Formula, System, Method, Remark, Result
Hf-doped zinc-blende Al0.75Sc0.25N (6.25% of cation sites) with 2.08% compensating cation vacancies, "fully relaxed Al32Sc12Hf3N48 supercell, one special quasi-random structure", HSE06 on r2SCAN+rVV10 geometries, this method missed its lab check, theoretical band gap (counting any defect levels) 2.75 eV
InGaZnO4 (amorphous), "O atom (of a hydroxyl; neighbours In at 2.19 Å (which has 6 O), In at 2.21 Å (5 O), In at 2.30 Å (5 O); H at 0.971 Å; 0.97 Å from the defect) at an O vacancy holding two H (charge +2; as one H on metal and a hydroxyl; the missing O was bonded to 2 Ga and 1 Zn; nearest metals Ga at 2.0 Å, Zn at 2.1 Å, Ga at 2.5 Å, Ga at 3.1 Å and In at 3.4 Å)", r2SCAN ΔSCF, "a learned potential made the glass; without the cell's charged background, about 0.2 eV higher per unit of positive charge", core-level O 1s binding-energy shift (relative to its element's mean in the defect-free film) 1.62 eV
amorphous Ta2O5 with 4.7 OH per nm², "reaction O-H* + HfCp(OMe)3 → O-Hf(C5H5)(OMe)2* + MeOH (HfCp(OMe)3 = (cyclopentadienyl)trimethoxohafnium), 1.27 nm² cell, gas at 10 Pa", transition-state theory on ωB97M-V//r2SCAN+rVV10, r2SCAN+rVV10 missed its lab check on sticking probabilities; one patch of a glass that a learned potential made; the slab has a lower form; with estimated vibrations, log10 of the reverse rate constant in s⁻¹ (250 °C) 8.4; log10 of the reaction probability per collision (250 °C) 0.0
cobalt disilicide (1 3 2), "fluorite structure, unreconstructed, stoichiometric, vicinal to (111), terraces terminated by a complete Si-Co-Si trilayer, second most stable edge termination in PBEsol at mid-range chemical potentials, lowest-coordinated atom 5-fold Si", LDA on rescaled PBEsol geometries, not checked against measurements, surface energy 2.29 J/m²
HF-mediated water attack that cleaves the Si–O bond of Si(CH3)(OH)2-OSiH3 (a molecular model of a low-κ organosilicate) in aqueous solution, "adduct-free direct pathway, 1 M etchant, 3 added explicit waters", PBE0-D3(BJ)/SMD//B3LYP-D4, this method missed its lab check, "Gibbs energy of the reactant complex relative to the separated reactants (25 °C) 14.0 kJ/mol; Gibbs energy of the transition state relative to the separated reactants (Si-O forms, Si-O breaks and 5 H transfers, 25 °C) 92.9 kJ/mol; Gibbs energy of the product complex relative to the separated reactants (25 °C) 35.6 kJ/mol"
splitting of a free TiF4(NH3) molecule into neutral TiF3(NH3) and F fragments, -, PBE0-D3(BJ)//ωB97X-D3(BJ), not checked against measurements, bond dissociation energy at 0 K 5.34 eV
bond-breaking step RhCl(CO)2* → Rh(CO)2* + chlorine adatom on rhodium (111) with a preadsorbed NH density of 4.0 nm⁻², simulation cell of 1.01 nm² in the surface plane, harmonic transition-state theory on rev-vdW-DF2, "this method missed its lab check on clean surfaces' barriers; may be too fast, as any rise to the separated fragments isn't counted", "log10 of the forward rate constant in s⁻¹ (200 °C) 7.2; log10 of the forward rate constant in s⁻¹ (300 °C) 8.3; log10 of the forward rate constant in s⁻¹ (400 °C) 9.1; log10 of the reaction probability per collision from the gas (300 °C, if the layer doesn't block it) 0.0"
amorphous oxide with a metal composition of In:Ga:Zn = 2:1:1, "Ga atom (bonded to 5 O at 1.86 to 2.09 Å), non-defective cell, melt-quench realization 7", r2SCAN, such values missed their lab check; a learned potential made the glass, quadrupole coupling C_Q of ⁷¹Ga -17.1 MHz; field-gradient asymmetry η 0.61